crystal, space group, case, functional, remark, result
hexagonal Sc2Co3Ga, P63/mmc, -, r²SCAN+rVV10, doubtful: it includes the strain energy of another functional's geometry, energy of formation -0.45 eV per atom
YScAu2Ga2, -, "film, in (11-20) orientation,, about 9 Å thick, with Hg for the outermost Au", GGA-PBEsol, -, density of states within about 0.2 eV of the Fermi level 0.751 states/eV per atom
monazite-type LaCrO4, -, "Cl on the O site (site 1 of 4), 1 in 16", HSE, doubtful, calculated widest gap near the Fermi level 2.019 eV
cubic Cu3FeSe4, P-43m, "neutral Fe vacancy, 32-atom cell", PBEsol+DMFT, -, largest lasting moment of a d shell in the paramagnet 2.438 μB; largest instantaneous moment of a d shell 2.755 μB
cubic Mg2ZrO4, Fd-3m, "neutral O vacancy, 28-atom cell", HSE, -, calculated widest gap near the Fermi level 3.223 eV; calculated gap between filled and empty levels 2.470 eV
monoclinic Sc8AgAu3Hg2Al2, Cm, -, HSE, -, density of states within about 0.4 eV of the Fermi level 0.512 states/eV per atom; energy of mixing from Sc4Ag2HgAl and Sc4Au2HgAl in the R-3m structure -1.798 meV/atom
monoclinic Sr3Pt4Zn4, C2/m, "Cu on the Zn site (4-fold site), 1 in 12", GGA-PBEsol, -, density of states within about 0.4 eV of the Fermi level 0.344 states/eV per atom
rhombohedral Mg4ZrNb3N8, R-3m, "neutral Nb vacancy, 32-atom cell", mBEEF, -, density of states within about 0.4 eV of the Fermi level 0.156 states/eV per atom
trigonal Nb2Si3C5, P3m1, "neutral C vacancy (site 2 of 5), 40-atom cell", HSEsol, -, density of states within about 0.4 eV of the Fermi level 0.279 states/eV per atom
L12 PtNi3, -, -, GGA-PBEsol, -, volume 11.7 Å³ per atom
triclinic Sn2TiTe3Se3, P1, -, rev-vdW-DF2, -, volume 28.0 Å³ per atom
Fe3Ir, -, "film, in (100) orientation,, about 8 Å thick ({0001} on the underlying hexagonal axes), with Mn for the outermost Fe", HISS, -, calculated band gap 0.00 eV
MgS2C2O6F6, R-3, -, vdW-DF2, -, mean electron mass 0.96 electron masses
tetragonal CrIr, P4/mmm, "(1 0 1)-oriented surface, 4.3 Å film", HISS, doubtful: it includes the strain energy of another functional's geometry, surface energy 2.83 J/m²
Ti2Si3C5, Imm2, "N substituting for C (next to 4 Si), 1 in 25", HSE, doubtful: it includes the strain energy of another functional's geometry, substitution energy -1.45 eV
HfZrSn, P-62m, "(10-10) surface, 20.0 Å film", LDA, -, density of states within about 0.2 eV of the Fermi level 0.820 states/eV per atom